PBE0@PBE predicts that the SiGe(001) surface (C2/m, No. 12) (10.2 Å film with H-terminated surfaces) has a calculated smallest direct gap of 2.685 eV.